Relaxed structures from a DFT study of Hf on Si's site near the interface of orthorhombic Hf0.5Zr0.5O2(100) on amorphous SiO2

They can include metastable forms and reference structures, such as a clean host or a free molecule. Learned potentials proposed many of the starting structures, and made any amorphous part.

A periodic cell (Hf26O174Si36Zr25, charge +1, net moment 1 μB), relaxed in HSE06:
261
Lattice="11.3069 0 0 0.0483 11.343 0 0 0 25.8547" pbc="T T T"
O 0.591 1.027 0.006
O 8.581 5.791 0.043
O 2.925 5.92 0
O 9.719 8.015 0.054
O 6.742 0.999 0.193
O 4.956 7.608 0.165
O 7.28 8.788 0.199
O 11.302 10.044 0.157
O 9.304 1.808 0.342
O 5.003 4.198 0.343
O 2.55 10.817 0.288
O 0.334 6.499 0.463
Zr 9.079 4.062 1.04
Hf 3.607 9.146 0.961
Hf 1.406 4.918 1.15
Zr 2.432 1.392 1.257
Hf 5.918 2.795 1.311
Zr 4.66 5.83 1.283
Zr 11.32 8.368 1.345
Zr 6.787 10.622 1.315
Hf 10.409 0.469 1.42
Hf 8.216 7.348 1.38
O 4.325 1.658 1.837
O 10.948 3.918 1.801
O 8.748 10.693 1.773
O 6.551 6.25 1.908
O 1.92 8.552 1.935
O 7.615 3.331 2.436
O 5.181 10.08 2.396
O 0.744 1.055 2.505
O 1.998 3.242 2.495
O 3.003 5.499 2.481
O 8.825 5.59 2.64
O 4.169 7.797 2.634
O 9.806 7.878 2.605
O 10.983 10.139 2.745
O 6.503 0.959 2.767
O 5.223 4.149 2.945
O 7.411 8.753 2.897
O 2.903 11.158 2.941
O 9.733 1.701 3.046
O 0.674 6.38 3.005
Zr 0.166 2.838 3.611
Zr 4.643 0.559 3.674
Zr 7.015 5.131 3.681
Zr 2.41 7.365 3.671
Zr 9.209 9.675 3.746
Hf 7.932 1.811 4.037
Hf 3.413 4.061 4.016
Hf 5.626 8.587 3.959
Hf 1.194 10.902 4.029
Hf 10.251 6.308 4.063
O 3.582 2.057 4.53
O 10.336 4.261 4.526
O 5.834 6.563 4.502
O 1.315 8.851 4.54
O 8.127 11.125 4.565
O 0.481 1.302 5.037
O 5.045 10.338 5.012
O 7.274 3.557 5.053
O 2.774 5.81 5.052
O 9.56 8.092 5.079
O 1.661 3.558 5.231
O 8.452 5.822 5.259
O 3.93 8.09 5.258
O 10.71 10.379 5.303
O 6.176 1.285 5.351
O 6.982 8.842 5.631
O 9.174 2.043 5.746
O 4.694 4.291 5.695
O 0.193 6.558 5.726
O 2.49 11.128 5.69
Zr 2.292 1.824 6.302
Zr 9.08 4.083 6.331
Zr 4.566 6.353 6.295
Zr 0.058 8.641 6.308
Zr 6.849 10.883 6.309
Hf 10.34 0.644 6.639
Hf 8.098 7.437 6.619
Hf 3.626 9.696 6.624
Hf 5.826 2.89 6.677
Hf 1.339 5.141 6.658
O 6.406 6.266 7.125
O 1.905 8.598 7.145
O 4.11 1.778 7.214
O 10.925 4.012 7.175
O 8.658 10.864 7.201
O 0.812 1.144 7.594
O 5.385 10.251 7.646
O 7.599 3.448 7.717
O 3.114 5.687 7.658
O 9.877 7.968 7.652
O 11.011 10.232 7.846
O 1.966 3.414 7.943
O 8.748 5.705 7.862
O 4.253 7.999 7.864
O 6.5 1.178 7.993
O 0.743 6.288 8.34
O 7.498 8.604 8.307
O 9.755 1.789 8.417
O 5.222 3.993 8.41
O 3.055 10.847 8.362
Zr 6.924 5.232 8.933
Zr 2.488 7.442 8.887
Zr 9.207 9.75 8.91
Zr 4.731 0.652 8.977
Zr 0.165 2.901 8.967
Hf 10.201 6.426 9.196
Hf 1.211 10.836 9.159
Hf 5.687 8.718 9.298
Hf 7.917 1.94 9.37
Hf 3.411 4.038 9.369
O 5.698 6.632 9.686
O 1.206 8.784 9.653
O 10.303 4.37 9.831
O 3.531 1.985 10.005
O 8.3 11.3 9.982
O 0.631 1.235 10.101
O 2.729 5.838 10.248
O 9.594 8.169 10.234
O 5.157 10.481 10.247
O 7.295 3.72 10.41
O 8.407 5.986 10.417
O 10.708 10.394 10.371
O 3.884 8.212 10.539
O 6.188 1.465 10.645
O 1.603 3.558 10.637
O 7.027 8.98 10.928
O 4.662 4.324 11.046
O 11.313 6.571 11.011
O 9.152 2.232 11.149
O 2.261 10.863 11.114
Zr 0.123 8.681 11.449
Zr 2.166 1.56 11.528
Zr 9.027 4.297 11.512
Zr 4.447 6.42 11.451
Hf 9.972 0.427 11.676
Zr 6.728 10.978 11.698
Hf 8.227 7.58 11.846
Hf 1.224 5.287 11.865
Hf 5.888 3.058 12.131
O 6.374 6.416 12.151
O 1.813 8.253 12.28
Hf 3.342 9.516 12.317
O 10.861 4.017 12.506
O 0.264 1.505 12.592
O 8.443 11.142 12.601
O 3.001 5.836 12.837
O 9.892 8.202 12.883
O 10.964 10.348 12.939
O 3.452 1.002 12.973
O 8.763 5.828 13.007
O 5.155 10.409 13.079
O 6.06 1.282 13.154
O 7.432 3.841 13.229
O 4.604 7.775 13.168
O 1.878 3.287 13.293
Si 0.264 2.889 13.405
O 7.276 8.325 13.521
O 4.512 3.438 13.573
Si 6.093 7.278 13.565
Si 4.769 0.511 13.796
O 0.8 5.87 13.779
Si 10.343 9.297 14.02
Si 7.786 5.184 14.157
O 2.704 9.877 14.173
Si 2.274 6.144 14.333
Si 3.155 3.521 14.403
O 6.463 6.062 14.607
O 10.968 2.678 14.833
O 0.312 8.743 14.819
O 9.214 9.609 15.127
O 2.888 4.906 15.18
O 2.531 7.464 15.202
Si 1.878 8.953 15.191
O 4.724 0.637 15.421
O 2.877 2.367 15.5
O 8.635 4.995 15.511
O 0.322 0.309 15.965
Si 11.033 1.787 16.177
Si 4.099 1.803 16.393
O 5.119 3.069 16.543
O 9.516 7.353 16.453
O 9.495 1.641 16.631
Si 9.251 8.948 16.619
Si 9.374 5.773 16.741
O 1.794 9.598 16.695
O 10.78 5.029 17.029
Si 0.549 10.532 17.146
O 0.57 2.661 17.235
O 7.849 9.164 17.43
O 10.479 9.689 17.385
O 7.494 3.034 17.546
Si 6.005 3.56 17.803
O 3.641 1.385 17.901
Si 8.77 2.178 17.966
Si 11.153 3.839 18.071
O 6.057 5.161 18.084
O 8.606 5.566 18.134
O 0.775 0.056 18.495
O 9.845 3.124 18.745
O 8.283 0.889 18.787
Si 7.219 8.928 18.916
Si 7.273 5.798 18.983
O 5.404 2.828 19.106
O 0.856 4.389 19.176
O 5.65 9.253 19.201
O 7.279 7.367 19.285
Si 4.137 1.87 19.39
O 1.614 6.95 19.433
O 0.627 9.326 19.878
O 8.055 9.86 19.941
Si 0.417 10.917 19.985
Si 8.601 0.005 20.089
O 3.245 8.969 20.112
O 4.625 0.599 20.236
Si 1.395 5.517 20.159
Si 1.793 8.316 20.281
O 10.217 11.261 20.345
O 3.121 2.631 20.422
O 7.276 5.011 20.388
Si 4.797 8.945 20.549
O 2.8 5.134 20.83
O 1.242 0.244 21.152
O 7.984 0.795 21.327
O 5.148 7.529 21.271
O 0.348 5.708 21.384
Si 3.446 3.826 21.505
O 5.028 4.015 21.495
Si 6.523 4.519 21.725
O 5.091 10.006 21.742
Si 4.696 0.233 21.814
O 1.501 8.016 21.853
O 7.362 3.256 22.279
Si 7.3 1.656 22.467
Si 0.53 6.892 22.469
O 3.334 0.483 22.618
O 5.785 1.122 22.604
Si 1.728 0.54 22.651
O 6.388 5.762 22.767
Si 5.369 7.023 22.791
O 2.971 3.689 23.048
O 10.379 7.221 23.046
O 1.229 1.94 23.281
O 3.939 6.699 23.484
O 6.115 8.166 23.691
O 1.247 10.749 23.704
O 8.134 1.35 23.824
O 1.312 6.442 23.847
Si 2.119 2.941 24.242
Si 2.737 6.904 24.563
Hf 10.269 6.423 24.855
O 10.118 4.336 24.99
O 2.624 8.395 25.16
Si 5.911 8.636 25.195
Si 7.947 1.834 25.321
O 3.007 2.121 25.323
O 1.269 3.911 25.251
Si 1.147 10.925 25.289
O 5.236 10.049 25.613
O 7.44 3.326 25.669

A periodic cell (Hf26O174Si36Zr25), relaxed in HSE06:
261
Lattice="11.3069 0 0 0.0483 11.343 0 0 0 25.8547" pbc="T T T"
O 9.649 8.044 0.043
O 8.408 5.863 0.062
O 2.85 5.994 0.061
O 11.258 10.146 0.093
O 6.705 0.982 0.197
O 4.864 7.643 0.215
O 9.269 1.793 0.322
O 7.205 8.796 0.255
O 4.901 4.158 0.413
O 2.483 10.938 0.386
O 0.228 6.501 0.489
Zr 2.369 1.794 0.943
Zr 9.127 4.075 0.854
Hf 3.529 9.304 1.131
Zr 11.279 8.442 1.22
Hf 1.367 5.014 1.269
Zr 4.634 5.862 1.281
Zr 6.812 10.625 1.317
Hf 10.449 0.514 1.421
Hf 5.884 2.758 1.359
Hf 8.212 7.359 1.415
O 4.197 1.607 1.796
O 10.953 3.86 1.832
O 8.771 10.707 1.771
O 1.857 8.395 1.918
O 6.498 6.282 1.962
O 7.612 3.3 2.45
O 5.264 10.042 2.417
O 0.882 1.056 2.451
O 2.005 3.314 2.526
O 3.048 5.521 2.524
O 8.82 5.61 2.635
O 9.887 7.881 2.595
O 4.142 7.839 2.7
O 11.014 10.167 2.699
O 6.432 0.979 2.765
O 5.228 4.082 2.993
O 7.461 8.724 2.963
O 2.978 10.704 3.018
O 9.771 1.643 3.068
O 0.713 6.174 3.066
Zr 4.558 0.482 3.622
Zr 0.177 2.829 3.6
Zr 7.033 5.099 3.653
Zr 2.402 7.347 3.695
Zr 9.247 9.675 3.729
Hf 7.917 1.806 4.017
Hf 3.417 4.04 4.03
Hf 10.249 6.281 4.048
Hf 5.643 8.554 3.98
Hf 1.216 10.875 3.991
O 3.52 1.985 4.489
O 10.319 4.228 4.542
O 5.826 6.523 4.533
O 1.259 8.805 4.533
O 8.111 11.103 4.54
O 0.49 1.275 5.025
O 5.058 10.323 5.027
O 7.276 3.547 5.073
O 2.779 5.788 5.083
O 9.554 8.08 5.075
O 1.665 3.537 5.252
O 8.457 5.806 5.26
O 3.929 8.068 5.289
O 10.71 10.366 5.28
O 6.188 1.278 5.354
O 9.163 2.021 5.744
O 4.673 4.244 5.724
O 0.181 6.535 5.74
O 6.964 8.816 5.673
O 2.48 11.096 5.699
Zr 2.29 1.795 6.292
Zr 9.085 4.065 6.318
Zr 4.573 6.327 6.299
Zr 0.057 8.622 6.293
Zr 6.848 10.876 6.288
Hf 10.345 0.628 6.613
Hf 8.105 7.418 6.612
Hf 3.637 9.681 6.621
Hf 5.844 2.867 6.675
Hf 1.342 5.123 6.658
O 6.412 6.244 7.14
O 1.906 8.578 7.144
O 4.116 1.752 7.204
O 10.928 3.992 7.183
O 8.663 10.844 7.189
O 0.807 1.13 7.591
O 7.609 3.434 7.733
O 3.118 5.665 7.68
O 9.877 7.957 7.655
O 5.392 10.24 7.655
O 11.016 10.218 7.833
O 8.756 5.69 7.866
O 4.256 7.985 7.879
O 6.507 1.164 7.997
O 1.969 3.395 7.951
O 0.746 6.275 8.349
O 7.508 8.584 8.328
O 9.758 1.771 8.418
O 5.231 3.976 8.422
O 3.057 10.834 8.367
Zr 6.928 5.222 8.93
Zr 2.487 7.434 8.881
Zr 9.21 9.742 8.895
Zr 4.731 0.642 8.967
Zr 0.162 2.89 8.958
Hf 1.209 10.83 9.145
Hf 10.201 6.422 9.191
Hf 5.692 8.713 9.294
Hf 7.921 1.934 9.362
Hf 3.412 4.04 9.355
O 5.702 6.625 9.695
O 1.21 8.78 9.657
O 10.306 4.364 9.836
O 3.536 1.979 9.999
O 8.303 11.292 9.983
O 0.637 1.225 10.098
O 9.597 8.166 10.238
O 2.731 5.835 10.255
O 5.159 10.476 10.252
O 7.297 3.715 10.423
O 8.41 5.982 10.42
O 10.711 10.389 10.364
O 3.886 8.209 10.549
O 6.192 1.462 10.642
O 1.604 3.553 10.636
O 7.023 8.976 10.943
O 4.661 4.321 11.048
O 11.315 6.571 11.013
O 9.159 2.229 11.147
O 2.271 10.861 11.114
Zr 4.455 6.416 11.447
Zr 0.125 8.679 11.444
Zr 2.173 1.559 11.513
Zr 9.033 4.294 11.509
Hf 9.975 0.425 11.665
Zr 6.734 10.978 11.69
Hf 8.231 7.577 11.843
Hf 1.23 5.284 11.854
Hf 5.898 3.061 12.117
O 6.381 6.407 12.157
O 1.813 8.262 12.289
Hf 3.351 9.515 12.303
O 10.864 4.017 12.506
O 0.27 1.503 12.588
O 8.45 11.141 12.599
O 3.001 5.84 12.833
O 9.893 8.205 12.885
O 10.966 10.351 12.936
O 3.461 1.021 12.97
O 8.771 5.827 13.009
O 6.073 1.288 13.147
O 5.156 10.417 13.081
O 7.44 3.839 13.235
O 4.612 7.771 13.172
O 1.883 3.297 13.283
Si 0.273 2.888 13.395
O 7.284 8.317 13.53
O 4.526 3.451 13.572
Si 6.099 7.273 13.567
Si 4.778 0.526 13.786
O 0.798 5.876 13.772
Si 10.342 9.303 14.015
Si 7.792 5.184 14.155
O 2.711 9.885 14.168
Si 2.271 6.153 14.322
Si 3.161 3.538 14.385
O 6.467 6.056 14.612
O 10.983 2.684 14.829
O 0.311 8.755 14.821
O 9.214 9.618 15.127
O 2.889 4.917 15.173
O 2.528 7.47 15.196
Si 1.881 8.962 15.178
O 4.747 0.674 15.413
O 2.883 2.387 15.487
O 8.641 5.008 15.514
O 0.334 0.312 15.955
Si 11.044 1.789 16.167
Si 4.114 1.843 16.374
O 5.113 3.129 16.54
O 9.513 7.366 16.459
O 9.505 1.633 16.616
Si 9.248 8.961 16.619
Si 9.381 5.784 16.742
O 1.8 9.599 16.688
O 10.788 5.037 17.02
Si 0.557 10.534 17.135
O 0.572 2.664 17.233
O 7.846 9.181 17.435
O 10.481 9.698 17.381
O 7.513 3.082 17.468
Si 6.03 3.593 17.789
O 3.654 1.419 17.875
Si 8.76 2.2 17.926
Si 11.153 3.845 18.063
O 6.088 5.181 18.143
O 8.63 5.579 18.146
O 0.789 0.057 18.482
O 8.214 0.937 18.747
O 9.836 3.13 18.722
Si 7.188 8.945 18.913
Si 7.317 5.825 19.024
O 5.468 2.809 19.078
O 0.845 4.391 19.177
O 5.596 9.174 19.172
O 7.334 7.397 19.309
Si 4.184 1.874 19.357
O 1.544 6.962 19.462
O 0.61 9.354 19.906
O 7.945 9.938 19.939
Si 0.385 10.942 19.967
Si 8.548 0.063 20.054
O 4.664 0.573 20.156
Si 1.391 5.512 20.169
O 3.21 8.944 20.173
O 10.165 11.262 20.244
Si 1.741 8.316 20.33
O 3.192 2.638 20.409
O 7.358 5.079 20.45
Si 4.777 8.912 20.557
O 2.839 5.15 20.754
O 1.145 0.32 21.143
O 8.012 0.896 21.301
O 5.132 7.519 21.315
Si 3.512 3.871 21.45
O 5.085 4.089 21.399
O 0.403 5.629 21.442
Si 4.713 0.227 21.741
O 5.136 10.008 21.699
Si 6.554 4.585 21.759
O 1.417 8.001 21.885
O 7.354 3.306 22.334
O 3.321 0.454 22.474
O 5.769 1.158 22.526
Si 7.286 1.699 22.46
Si 0.506 6.831 22.524
Si 1.731 0.594 22.611
O 6.35 5.792 22.83
Si 5.33 7.061 22.86
O 3.085 3.774 23.017
O 10.326 7.099 23.039
O 1.315 2.043 23.202
O 3.897 6.774 23.554
O 1.275 10.83 23.694
O 8.079 1.337 23.822
O 6.065 8.211 23.752
O 1.314 6.452 23.896
Si 2.351 2.884 24.174
Si 2.689 7.009 24.643
Hf 10.124 6.337 24.872
O 3.256 1.821 24.975
O 10.231 4.388 25.126
O 2.539 8.501 25.227
Si 7.899 1.819 25.325
Si 5.82 8.666 25.264
Si 1.159 11.002 25.281
O 1.747 3.589 25.572
O 7.375 3.307 25.668
O 5.165 10.085 25.672
O 0.564 1.124 25.774

A periodic cell (Hf26O174Si36Zr25), relaxed in HSE06:
261
Lattice="11.3069 0 0 0.0483 11.343 0 0 0 25.8547" pbc="T T T"
O 8.484 5.859 0.007
O 2.82 5.96 0.065
O 9.627 8.113 0.074
O 11.229 10.211 0.101
O 6.732 1.022 0.197
O 4.861 7.636 0.218
O 9.298 1.869 0.326
O 7.195 8.796 0.254
O 4.884 4.129 0.412
O 2.464 10.95 0.403
O 0.358 6.75 0.458
Zr 2.397 1.809 0.95
Zr 9.08 4.122 0.955
Hf 1.064 4.921 0.996
Hf 3.532 9.316 1.125
Zr 4.586 5.842 1.272
Zr 11.27 8.553 1.282
Zr 6.814 10.645 1.304
Hf 10.446 0.566 1.45
Hf 5.886 2.766 1.371
Hf 8.187 7.368 1.417
O 4.216 1.607 1.797
O 8.768 10.732 1.764
O 10.856 3.776 1.934
O 6.501 6.234 1.921
O 1.845 8.495 1.954
O 7.65 3.315 2.439
O 1.973 3.382 2.441
O 5.279 10.076 2.42
O 0.9 1.075 2.468
O 3.129 5.566 2.612
O 8.826 5.606 2.606
O 9.857 7.897 2.603
O 4.13 7.891 2.683
O 10.993 10.209 2.729
O 6.448 1.004 2.76
O 5.253 4.029 3.011
O 0.683 6.169 3.007
O 7.447 8.712 2.951
O 2.994 10.742 3.043
O 9.771 1.618 3.114
Zr 4.574 0.508 3.636
Zr 0.217 2.833 3.638
Zr 2.389 7.318 3.646
Zr 7.009 5.109 3.662
Zr 9.23 9.681 3.749
Hf 7.926 1.807 4.028
Hf 3.398 4.071 4.013
Hf 10.266 6.284 4.046
Hf 5.622 8.576 3.977
Hf 1.234 10.871 4.003
O 3.485 1.992 4.47
O 5.811 6.532 4.509
O 1.244 8.797 4.537
O 8.086 11.104 4.544
O 10.317 4.235 4.558
O 0.491 1.268 5.044
O 5.05 10.335 5.037
O 7.276 3.551 5.068
O 2.746 5.802 5.116
O 9.55 8.086 5.08
O 1.655 3.544 5.236
O 8.442 5.816 5.241
O 6.17 1.286 5.348
O 3.931 8.072 5.284
O 10.695 10.368 5.292
O 4.667 4.257 5.711
O 0.166 6.533 5.738
O 6.961 8.823 5.667
O 2.47 11.095 5.72
O 9.154 2.022 5.762
Zr 2.29 1.798 6.293
Zr 9.085 4.076 6.312
Zr 4.558 6.334 6.295
Zr 0.057 8.626 6.289
Zr 6.838 10.884 6.296
Hf 10.345 0.63 6.621
Hf 8.101 7.424 6.605
Hf 3.633 9.677 6.623
Hf 5.837 2.879 6.668
Hf 1.34 5.131 6.663
O 6.406 6.245 7.129
O 1.906 8.575 7.148
O 4.115 1.754 7.196
O 10.925 3.99 7.186
O 8.657 10.845 7.191
O 0.809 1.136 7.6
O 7.604 3.438 7.73
O 3.121 5.665 7.693
O 9.873 7.96 7.656
O 5.389 10.239 7.659
O 11.015 10.221 7.837
O 1.969 3.399 7.943
O 8.754 5.694 7.855
O 4.255 7.986 7.879
O 6.503 1.167 7.988
O 0.744 6.279 8.347
O 7.504 8.582 8.325
O 9.758 1.769 8.427
O 5.228 3.977 8.418
O 3.057 10.835 8.373
Zr 6.926 5.226 8.921
Zr 2.486 7.438 8.884
Zr 9.207 9.743 8.893
Zr 4.729 0.644 8.966
Zr 0.162 2.892 8.957
Hf 1.208 10.835 9.147
Hf 10.197 6.426 9.187
Hf 5.692 8.715 9.293
Hf 7.918 1.937 9.356
Hf 3.41 4.046 9.352
O 5.699 6.624 9.693
O 1.211 8.784 9.658
O 10.306 4.367 9.834
O 3.531 1.981 9.994
O 8.294 11.293 9.979
O 0.632 1.227 10.106
O 9.597 8.168 10.238
O 2.728 5.839 10.259
O 5.159 10.478 10.251
O 7.297 3.719 10.418
O 8.409 5.985 10.412
O 10.708 10.391 10.363
O 3.888 8.211 10.549
O 6.188 1.467 10.633
O 1.604 3.556 10.633
O 7.023 8.976 10.941
O 4.66 4.321 11.045
O 11.315 6.573 11.01
O 9.154 2.23 11.147
O 2.27 10.864 11.116
Zr 4.457 6.417 11.447
Zr 0.127 8.681 11.442
Zr 2.175 1.562 11.514
Zr 9.035 4.295 11.502
Hf 9.98 0.429 11.664
Zr 6.741 10.982 11.681
Hf 8.234 7.579 11.84
Hf 1.23 5.286 11.852
Hf 5.902 3.065 12.11
O 6.384 6.405 12.156
O 1.816 8.263 12.288
Hf 3.356 9.517 12.297
O 10.865 4.017 12.507
O 0.271 1.504 12.593
O 8.455 11.138 12.595
O 3.004 5.837 12.832
O 9.897 8.205 12.884
O 10.972 10.352 12.934
O 3.468 1.024 12.967
O 8.776 5.828 13.002
O 6.081 1.29 13.136
O 5.162 10.418 13.073
O 7.445 3.839 13.232
O 4.616 7.768 13.172
O 1.887 3.294 13.283
Si 0.275 2.89 13.398
O 7.288 8.315 13.529
O 4.532 3.453 13.57
Si 6.104 7.27 13.566
Si 4.787 0.526 13.777
O 0.801 5.875 13.773
Si 10.35 9.303 14.012
Si 7.8 5.184 14.149
O 2.721 9.884 14.164
Si 2.275 6.149 14.32
Si 3.167 3.536 14.383
O 6.476 6.055 14.612
O 10.992 2.684 14.836
O 0.321 8.757 14.819
O 9.223 9.616 15.126
O 2.892 4.914 15.172
O 2.537 7.466 15.191
Si 1.893 8.957 15.172
O 4.766 0.676 15.403
O 2.897 2.385 15.487
O 8.659 5.01 15.504
O 0.365 0.307 15.948
Si 11.067 1.779 16.167
Si 4.133 1.841 16.366
O 5.125 3.132 16.544
O 9.537 7.363 16.457
O 9.532 1.602 16.624
Si 9.267 8.957 16.616
Si 9.404 5.779 16.731
O 1.819 9.588 16.685
O 10.809 5.029 17.013
Si 0.579 10.527 17.127
O 0.59 2.656 17.236
O 7.54 3.072 17.434
O 7.867 9.173 17.437
O 10.499 9.699 17.375
Si 6.061 3.574 17.787
O 3.682 1.397 17.865
Si 8.777 2.188 17.919
Si 11.165 3.837 18.06
O 8.654 5.571 18.135
O 6.117 5.155 18.174
O 0.814 0.046 18.476
O 9.846 3.124 18.716
O 8.216 0.943 18.76
Si 7.208 8.933 18.912
Si 7.355 5.814 19.03
O 5.527 2.753 19.065
O 0.843 4.378 19.189
O 5.612 9.139 19.164
Si 4.227 1.839 19.342
O 7.37 7.388 19.313
O 1.569 6.94 19.466
O 0.625 9.33 19.883
O 7.947 9.939 19.94
Si 0.401 10.918 19.953
Si 8.562 0.057 20.056
O 4.688 0.536 20.148
Si 1.389 5.497 20.181
O 3.23 8.933 20.168
O 10.18 11.242 20.224
Si 1.762 8.302 20.32
O 3.241 2.619 20.386
O 7.429 5.085 20.465
Si 4.797 8.883 20.551
O 2.824 5.12 20.783
O 1.161 0.278 21.139
O 8.053 0.885 21.32
O 5.123 4.127 21.313
O 5.132 7.489 21.318
Si 3.562 3.852 21.422
O 0.39 5.639 21.445
Si 4.742 0.19 21.732
Si 6.582 4.591 21.747
O 5.181 9.976 21.688
O 1.438 8.002 21.878
O 7.354 3.299 22.33
O 3.344 0.385 22.465
O 5.79 1.135 22.515
Si 7.303 1.691 22.462
Si 0.522 6.842 22.523
Si 1.757 0.555 22.599
O 6.359 5.777 22.835
Si 5.33 7.041 22.867
O 3.206 3.71 23.001
O 10.348 7.137 23.053
O 1.38 2.026 23.16
O 3.902 6.748 23.567
O 1.268 10.838 23.711
O 8.101 1.368 23.833
O 6.061 8.2 23.753
O 1.326 6.454 23.892
Si 2.446 2.821 24.134
Si 2.701 7 24.666
Hf 10.195 6.489 24.928
O 3.305 1.755 24.97
O 2.581 8.503 25.23
Si 7.923 1.864 25.332
Si 5.809 8.662 25.264
Si 1.148 11.049 25.295
O 1.816 3.543 25.497
O 10.666 4.619 25.525
O 7.416 3.363 25.663
O 5.171 10.092 25.665
O 0.571 1.175 25.786
